Within harmonic transition-state theory on optB88-vdW//rev-vdW-DF2, the reaction Ir(C2H4)2(Cp)* → Ir(C2H4)2* + (Cp)* on Ir(111) (remark: the same calculation in rev-vdW-DF2 missed its lab check on barriers; the path may rise further; only an estimate, as no saddle converged) is found to have a log10(k_1/s⁻¹), forward step, T = 200 °C of 7.6, a log10(k_1/s⁻¹), forward step, T = 300 °C of 8.7, a log10(k_1/s⁻¹), forward step, T = 400 °C of 9.5, a log10 k_b (s⁻¹ per site, unit coverages) at 300 °C of -14.4 and a log10 of the reaction probability per incident gas molecule at 300 °C of -0.4.
Within ωB97M-V/C-PCM//B3LYP-D4, Si(OSiH₃)(OH)₂–CH₃ + H₃O⁺(aq) (Si–C acid hydrolysis, low-k OSG cluster model) (3 further explicit waters, etchant at 1 mol/L, dissociative path) (remark: this method missed its lab check; probably too high, as the hydronium must stay beside the bond) is found to have a Gibbs free energy of association of the separated reactants into the reactant complex at 25 °C of 32.4 kJ mol⁻¹, a Gibbs energy of the first transition state relative to the separated reactants (Si-C breaks and H transfer, 25 °C) of 174.2 kJ/mol, a ΔG(intermediate) vs. separated reactants (bond broken, site left vacant, 25 °C) of 146.4 kJ mol⁻¹ and a Gibbs energy ΔG of the post-reactive complex relative to the reactants at infinite separation (25 °C) of -41.3 kJ mol⁻¹.
Within r2SCAN + Kubo-Greenwood on PBEsol geometries, randomly placed Sc vacancies in Al3Sc [Pm-3m] (2.9 per 100 lattice sites, or 12% of the Sc sites, atoms at rest, averaged over directions) (remark: not checked against measurements) is found to have a ρ_res of 32.8 μΩ·cm and a ρ_res/c (c = defect concentration) of 11 μΩ cm per % of sites.
the loss of SH from ScCl₂(SH) to give ScCl₂ in the gas phase was studied in B2GP-PLYP-D3(BJ)//ωB97X-D3(BJ) (remark: not checked against measurements), where its BDE(0 K) equals 4.10 eV.
Within r2SCAN-D4//ωB97X-D3(BJ), gaseous IrCl2Br2 (name: dibromodichloroiridium) (remark: not checked against measurements) is found to have an anion vertical electron detachment energy (VEDE) of 4.14 eV.
Within RPBE//rev-vdW-DF2, the reaction CH3CHCH2* → CH3CHCH* + H* on Co/Si-terminated CoSi(100) is found to have an activation barrier relative to the adsorbed reactant of 1.04 eV and a transition-state energy relative to the gas-phase reactant of 0.56 eV.
Within rev-vdW-DF2 on r2SCAN+rVV10 geometries, one NO molecule in FSG (SiOF) with 7 at.% F (modeled as Si₃₆F₈O₆₈) (at one cell's lowest site, centred 2.82 Å from the nearest atom of the undisturbed glass, closest contact O to F 2.89 Å) (remark: not checked against measurements; the glass is a bond-switching model; the search can miss sites where the gas takes an electron or reacts) is found to have a solution energy E_sol (gas-phase reference, negative = bound) of -0.28 eV.
gaseous AlMe2(CH2Ph) (name: (benzyl)dimethylaluminium) was studied in binary-encounter-Bethe (BEB) theory on Hartree-Fock orbitals with an ωB97M-V threshold (remark: not checked against measurements), where its total electron ionization (EI) cross-section maximum equals 24.1 Å² and its incident electron energy at maximum ionization cross section equals 71 eV.